Computed values

formula & case & functional & remark & fraction of the surface covered by the molecules' van der Waals spheres & diameter of the widest opening [Å] & mean height of the molecules' top atoms above the surface [Å] \\
\hline
clean Cu(111) surface & inhibitor layer of 1-octanethiol (bound by OctSH → C8H17S* + ½ H2), 1.48 nm² cell, 0.7 molecules per nm² & r2SCAN+rVV10 & - & 0.36 & 8.3 & 4.4 \\
amorphous HfO2 with 6.7 OH per nm² & inhibitor layer of (dimethylamino)trimethylsilane (bound by SiMe3(NMe2) + H* → SiC3H9* + C2H7N), 1.19 nm² cell, 0.8 molecules per nm² & r2SCAN+rVV10 & one patch of a glass that a learned potential made; sensitive to the site & 0.25 & 9.0 & 3.9 \\
amorphous Al2O3 with 7.2 OH per nm² & full inhibitor layer of pentanenitrile (bound by BuCN + H* → C5H10N*), 1.11 nm² cell, 4.5 molecules per nm² & r2SCAN+rVV10 & one patch of a glass that a learned potential made; sensitive to the site; some protons have moved; the slab has a lower form; this layer may not form & 0.96 & 1.0 & 5.7 \\
bare Mo(110) & inhibitor layer of benzotriazole (bound by benzotriazole → C6H5N3*), 1.54 nm² cell, 0.7 molecules per nm² & r2SCAN+rVV10 & sensitive to the site & 0.29 & 7.6 & 2.9 \\
amorphous Si3N4, surface groups: 4.3 NH2/nm² + 4.3 NH/nm² & inhibitor layer of CF3COOH (bound by CF3COOH + NH2* → C2O2F3* + NH3), 1.16 nm² cell, 0.9 molecules per nm² & r2SCAN+rVV10 & one patch of a glass that a learned potential made; the slab has a lower form & 0.18 & 9.2 & 2.6 \\
amorphous SiO2 with 4.1 OH per nm² & inhibitor layer of pivalic acid (bound by tBuCOOH + OH* → C5H9O2* + H2O), 1.45 nm² cell, 0.7 molecules per nm² & r2SCAN+rVV10 & one patch of a glass that a learned potential made; the slab has a lower form & 0.21 & 10.6 & 3.3 \\
bare W(110) & inhibitor layer of 1-hexyne (bound by BuCCH → C6H9* + ½ H2), 1.48 nm² cell, 0.7 molecules per nm² & r2SCAN+rVV10 & - & 0.24 & 8.9 & 5.1 \\
clean (100) surface of TiN & inhibitor layer of methanethiol (bound by MeSH → CH3S* + ½ H2), 1.78 nm² cell, 0.6 molecules per nm² & r2SCAN+rVV10 & its electronic state is in doubt & 0.10 & 13.5 & 3.7 \\
bare Ru(0001) & inhibitor layer of 1,2-ethanedithiol (bound by ethanedithiol → C2H5S2* + ½ H2), 1.57 nm² cell, 0.6 molecules per nm² & r2SCAN+rVV10 & - & 0.17 & 9.6 & 4.2 \\